First-principles data

compound	space group	case	theory	remark	result
hafnium zirconate (HfZrO₄)	Pc	Hf vacancy (VHf), an ordered alloy, in its lowest form at each charge	DD-r2SCAN	not checked against measurements	transition level above valence band (-2/-4) 2.23 eV; pressure coefficient of the transition level's height above the valence band (-2/-4) 17 meV/GPa; pressure coefficient of the transition level's depth below the conduction band (-2/-4) -3 meV/GPa
an extra Zn atom in organosilicate glass (SiCOH) with one methyl group to three Si	-	charge 0, mean over cells' lowest sites	r2SCAN	this method missed its lab check; the glass is a bond-switching model	distance from Zn to its nearest atom 3.01 Å
extra H atom at an interstitial site near the amorphous HfO₂/amorphous In₃GaZn₂O₈ interface	-	0.8 Å into the amorphous In3GaZn2O8 from interface 2, bonded to 1 O at charge +1, bonded to 1 In at charge -1	HSE06	one site in one model; shallow levels aren't counted	stable charge across the gap of amorphous In3GaZn2O8 1 e
diamond cubic Si	Fd-3m	As on Si's site next to interstitial F, charge +1, spin 1/2, about Cs symmetry, nucleus: Si with 4 Si at 2.32 to 2.35 Å, 2.32 Å from the atom with the most spin, mean of 2 alike	PBEsol on HSE06 geometries	this charge is never the stable one; probably depends on the cell's size; the isotropic part lacks core polarization	isotropic ²⁹Si hyperfine coupling a -26.1 MHz; axial ²⁹Si hyperfine coupling b (A∥ = a + 2b) -1.98 MHz
V at an Ru site in a-Ru₅₀Ta₅₀	-	mean over sites	PBEsol on r2SCAN geometries	the same calculation in r2SCAN missed its lab check; a learned potential made the glass; only 1 site gave a value; sites were chosen for an easy hop of the host's atom	activation energy of the vacancy hop relative to Ru's own (barrier difference less binding) 0.01 eV
amorphous Ga-Zn oxide (Ga:Zn = 1:1)	-	O atom (bonded to 2 Ga and 1 Zn; 2.93 Å from the defect) at an O vacancy holding one H (charge -1; as H on metal; the missing O was bonded to 2 Ga and 1 Zn; nearest metals Ga at 1.9 Å, Zn at 1.9 Å, Ga at 2.4 Å, Zn at 3.2 Å and Ga at 3.3 Å)	HSE06 on r2SCAN geometries	such values missed their lab check; a learned potential made the glass; metals trap two of the electrons, and in HSE06 such forms are almost never as stable as charge +1	quadrupole coupling C_Q of ¹⁷O 3.94 MHz
gas-phase dissociative electron attachment e⁻ + HfCp(NH2)3 → HfCp(NH2)2 + NH2⁻	-	-	PBE0-D3(BJ)//ωB97X-D3(BJ)	not checked against measurements	thermochemical threshold energy at 0 K 3.69 eV
the aqueous conversion of [Pb(NO3)(H2O)4]⁺ (roughly square pyramidal, singlet, ligand bound by 1 O) to [Pb(NO3)(H2O)2]⁺ (pyramidal, with the ion at the apex, singlet, ligand bound by 2 O)	-	balanced by liquid water; ligand, in any protonation state: nitrate	ωB97M-V/SMD//B3LYP-D4 with no outer waters	not checked against measurements	standard Gibbs energy change at 25 °C -13.2 kJ/mol